* Ga$_{4}$C$_{3}$ (R$\bar{3}$m), (11$\bar{2}$0) facet, 8.4 Å thick film: PET-OMAD-S (machine-learned potential) γ$_{surf}$ 1.50 J/m^2
* NiAl$_{2}$ (P$\bar{3}$m1), (11$\bar{2}$0) facet, 7.0 Å thick film: LDA (VWN) (remark: doubtful: it includes the strain energy of another functional's geometry) γ$_{surf}$ 1.62 J/m^2